Simulation summary

## SnRhLu (space group P6̄2m, hexagonal), geometry optimized at the r²SCAN level
HSE06 hybrid DFT results
mean Fermi velocity: 5.83 ×10⁵ m/s

## Zr5AlSb3 (space group P63/mcm), r2SCAN structure
r2SCAN+SOC results
mean Fermi velocity: 3.34 ×10⁵ m/s

## CuHf₄Si₄ (space group C2/m, monoclinic), relaxed using the r2SCAN functional, b the shortest axis and a the longest
HSE06 hybrid DFT results
mean Fermi velocity: 5.91 ×10⁵ m/s

## Ni₃Te₂ (space group P2₁/m, monoclinic), structure optimized with r2SCAN, axes chosen so that c > a > b
LAK results
mean Fermi velocity: 3.35 ×10⁵ m/s

## Ba (barium) (space group Cmcm, orthorhombic), geometry optimized at the r²SCAN level, axis convention a < c < b
r2SCAN meta-GGA results
remark: the structure isn't fully relaxed; the lattice has imaginary phonons at 295 K in one or more functionals
mean Fermi velocity: 2.99 ×10⁵ m/s

## LiPtIn2 (space group Fm-3m), r2SCAN structure
DFT (PBEsol) results
mean Fermi velocity: 11.8 ×10⁵ m/s

## YNi2Si2 (space group I4/mmm), r2SCAN structure
r2SCAN meta-GGA results
mean Fermi velocity: 5.44 ×10⁵ m/s

## InNi₂La₂ (space group P4/mbm, tetragonal), geometry optimized at the r²SCAN level
HSE06 hybrid DFT results
mean Fermi velocity: 4.96 ×10⁵ m/s

## D022 Ni₃V, geometry optimized at the r²SCAN level
HSE06 hybrid DFT results
mean Fermi velocity: 5.25 ×10⁵ m/s

## InMgY (space group P6̄2m, hexagonal), geometry optimized at the r²SCAN level
r2SCAN+SOC results
mean Fermi velocity: 4.71 ×10⁵ m/s

## SnRh (space group P2₁3, cubic), geometry optimized at the r²SCAN level
r2SCAN meta-GGA results
mean Fermi velocity: 3.39 ×10⁵ m/s

## pyrite-type osmium dioxide, geometry optimized at the r²SCAN level
LAK results
mean Fermi velocity: 3.17 ×10⁵ m/s